Computed values

We ran LDA on Au4CaNb11 (Cc) (far pair) and found that its mean density of states in a window of roughly ±0.4 eV centred on E_F is 1.024 states/eV per atom. When the (100) surface of Sc2Pd2Sn (P4/mbm) (3.7 Å film) is calculated with MS1, the electron work function is 4.0 eV. We ran r2SCAN on Hf3N (P6322) and found that its V/N is 17 A^3/atom. We ran PET-OMAD-S (machine-learned potential) on AlPd2Sr (P63/mmc) and found that its elastic constant C44 is 20.74 GPa, its Poisson's ratio from the Hill-averaged bulk and shear moduli is 0.299, its aggregate compressional wave velocity V_P is 3.831 km/s, its transverse acoustic velocity v_T in polycrystalline form is 2.052 km/s and its elastic-constant Debye temperature T_D is 246.1 K. When a (110) slab of thortveitite-type manganese pyroarsenate (15.7 Å film) is calculated with LDA (remark: not the ground state), the surface energy γ is 0.6 J/m^2. When InAu3Sn3 (R-3) is calculated with SevenNet-0 (machine-learned potential), the bulk modulus B_0 is 51 GPa. When Zr3AuC (Cmcm) is calculated with PBEsol, the elastic-constant Debye temperature T_D is 360.4 K. When the point defect Ga_{As} in AsAu2Ba2Sn (P-6m2) (1 in 4) is calculated with LDA, the mean density of states in a window of roughly ±0.4 eV centred on E_F is 0.569 states/eV per atom. When a (10-11) slab of Al3Fe8 (R-3m) (3.4 Å film) is calculated with PBEsol, the mean density of states in a window of roughly ±0.2 eV centred on E_F is 0.931 states/eV per atom, the DOS spin polarization near E_F is -48.94 % and the maximum spin magnetic moment on a single atom is 2.647 μ_B. When Mo5Nb2Ta (I4/mmm) is calculated with PBEsol, the softest optical mode frequency at q = 0 (negative if unstable) is 131.2 cm^-1. We ran HSE06 on the (110) surface of MnCo3Al4 (P4/mmm) (4.0 Å film) and found that its magnetic moment is 1.1 μB per atom. When the neutral point defect Vac_{Ti} in cubic dititanium carbide (24-atom cell, Ti-rich) is calculated with r2SCAN, the E_form is 5.0 eV. When the point defect Ge_{Al} (next to 2 As and 2 P) in Al3As2P (I-4m2) (1 in 15) is calculated with r2SCAN, the substitution energy is 2.3 eV. We ran r²SCAN+D3(BJ)-ATM on a (100) slab of BaPd2Sn2 (P4/nmm) (7.1 Å film) and found that its calculated E_g is 0.0 eV. When the point defect Bi_{Se} (site 3 of 4) in Ga8SSe4Te3 (P1) (1 in 8) is calculated with MACE-MPA-0+D3(BJ) (machine-learned potential), the substitution energy is 1.8 eV. When GeMn2SiSr (Cmcm) is calculated with PBEsol+DMFT, the maximum long-time d-shell magnetic moment in the paramagnetic phase is 3.365 μ_B and the maximum instantaneous local moment of a d shell is 3.547 μ_B. We ran r²SCAN+rVV10 on a (11-20) slab of CCrMoN (P-3m1) (4.1 Å film) and found that its electron work function is 4.3 eV. We ran PBEsol on Fe substituting for Cr in CrWN2 (Cm) (1 in 8) and found that its lattice parameter a is 4.923 angstrom, its unit cell dimension b is 2.869 angstrom, its lattice parameter c is 5.511 angstrom, its mean dopant-site bond length (CN = 6) is 2.134 angstrom and its lattice volume change on a per-atom basis is 0.124 %. When the point defect P_{N} (next to 1 Ti and 5 Zr) in N4TiZr3 (P-1) (1 in 16) is calculated with SevenNet-l3i5 (machine-learned potential), the substitution energy is 2.4 eV. We ran PBEsol on the (11-20) surface of Y2CuAs2 (P63/mmc) (4.1 Å film) and found that its mean density of states in a window of roughly ±0.2 eV centred on E_F is 0.640 states/eV per atom. When Co8Ta3Ti (P-4m2) is calculated with optB88-vdW, the mean density of states in a window of roughly ±0.4 eV centred on E_F is 1.504 states/eV per atom, the DOS spin polarization near E_F is -11.51 % and the maximum spin magnetic moment on a single atom is 0.392 μ_B. When BaCaRh2Ge2 (P4mm) is calculated with r²SCAN+SOC, the mean density of states in a window of roughly ±0.4 eV centred on E_F is 0.483 states/eV per atom. When KLaTa2O6 (Fm-3m) is calculated with LDA (remark: doubtful: it includes the strain energy of another functional's geometry), the formation energy is -3.2 eV/atom. We ran r²SCAN+rVV10 on Mo substituting for Cr in TiCr2 (Fd-3m) (1 in 16) and found that its substitution energy is 0.1 eV. When the point defect Ba_{Sr} (site 2 of 4) in Ca3Sr7 (P-1) (1 in 21) is calculated with HSE06, the mean density of states in a window of roughly ±0.4 eV centred on E_F is 0.990 states/eV per atom. When the (100) surface of SrPdAuSi2 (I-4m2) (8.7 Å film) is calculated with LDA, the mean density of states in a window of roughly ±0.2 eV centred on E_F is 0.585 states/eV per atom. When a (010) slab of HfNb2P (Cmcm) (9.8 Å film) is calculated with PBEsol, the surface energy γ is 2.5 J/m^2. We ran B1WC on HgMg2Se2Te2Zn (Amm2) and found that its mixing energy relative to Zn3HgSe2Te2 and Mg3HgSe2Te2 in the Amm2 structure is 10.44 meV/atom. We ran HISS+SOC on a (100) slab of InLaO (P4/nmm) (4.0 Å film) (remark: doubtful) and found that its electron work function is 2.8 eV. When a (100) slab of Au3Cu2Pd3 (Immm) (5.9 Å film) is calculated with PBEsol, the surface energy γ is 1.7 J/m^2. We ran PBEsol+D3 on a (100) slab of BrCl3Cs2Sn (I4mm) (13.7 Å film) and found that its E_vac − E_CBM is 2.4 eV. We ran HISS on a (10-10) slab of AlTe2Y6 (P-62m) (21.3 Å film) and found that its mean density of states in a window of roughly ±0.2 eV centred on E_F is 0.734 states/eV per atom.